Calculations on W3VC2Si2 in P3m1 with GGA-PBEsol yield an incompressibility of 249 GPa.

Calculations on YCoIn2 in Cmcm with PET-OMat-S (machine-learned potential) yield an incompressibility of 78 GPa.

With GFN1-xTB (tight binding), we obtain for InGaAlP<sub>3</sub> in Cc, No. 9 an incompressibility of 72 GPa.

Calculations on Sr<sub>2</sub>PdPtCd<sub>6</sub> in Amm2, No. 38 with GGA-PBEsol yield an incompressibility of 56 GPa.

With GGA-PBEsol, we obtain for PbCdSn<sub>2</sub>Se<sub>4</sub> in Pmmm, No. 47 an incompressibility of 58 GPa.

Calculations on TlHHfF<sub>6</sub> in P1, No. 1 with GGA-PBEsol yield an incompressibility of 7 GPa.

With PET-MAD-S 1.6 (machine-learned potential), we obtain for CsF3 in R-3m an incompressibility of 19 GPa.

Calculations on PbGe<sub>5</sub>Si<sub>2</sub> in Pmm2, No. 25 with GFN1-xTB (tight binding) yield an incompressibility of 64 GPa.

With GGA-PBEsol, we obtain for Ti<sub>3</sub>Fe<sub>6</sub>InGa<sub>2</sub> in Immm, No. 71 an incompressibility of 201 GPa.

With PET-OMAD-S (machine-learned potential), we obtain for TiVW<sub>2</sub> in F-43m, No. 216 an incompressibility of 206 GPa.

Calculations on Nb<sub>2</sub>Mo<sub>4</sub>IrAl in Pm, No. 6 with PET-OMAD-S (machine-learned potential) yield an incompressibility of 223 GPa.

Calculations on Ta6Ag3Au in Amm2 with EAM (force field) (remark: doubtful: it relaxed to a cell whose proportions differ from the given one's by over 8%) yield an incompressibility of 144 GPa.

With PET-OMat-S (machine-learned potential), we obtain for SrPdIn in C2/m, No. 12 an incompressibility of 41 GPa.

With CAM-B3LYP, we obtain for CsRb<sub>2</sub>AsF<sub>6</sub> in R3, No. 146 an incompressibility of 21 GPa.

Calculations on Nb<sub>2</sub>Si in I4/mcm, No. 140 with PET-OMAD-S (machine-learned potential) yield an incompressibility of 152 GPa.

With GGA-PBEsol, we obtain for SrLiSF in P4/nmm, No. 129 an incompressibility of 54 GPa.

Calculations on PbCdSTe in Cm, No. 8 with PET-MAD-S 1.6 (machine-learned potential) yield an incompressibility of 52 GPa.

With PET-OMAD-S (machine-learned potential), we obtain for Mg<sub>2</sub>Cd<sub>2</sub>Se<sub>3</sub>S in Imm2, No. 44 an incompressibility of 68 GPa.

With optB88-vdW, we obtain for LuBiO<sub>2</sub>I<sub>2</sub> in P4mm, No. 99 an incompressibility of 35 GPa.

Calculations on RhSc<sub>3</sub>S<sub>6</sub> in R-3, No. 148 with vdW-DF2 yield an incompressibility of 64 GPa.

With GGA-PBEsol, we obtain for Ba<sub>2</sub>SrCa<sub>7</sub>Zn<sub>2</sub> in I4mm, No. 107 an incompressibility of 18 GPa.

With PET-OMAD-S+D3(BJ) (machine-learned potential), we obtain for ZrTiSe<sub>3</sub>S<sub>3</sub> in Pm, No. 6 an incompressibility of 51 GPa.

Calculations on KLi2PO3S in Cm with SevenNet-l3i5 (machine-learned potential) yield an incompressibility of 27 GPa.

Calculations on CsNO2 in C2 with SevenNet-0+D3(BJ) (machine-learned potential) yield an incompressibility of 17 GPa.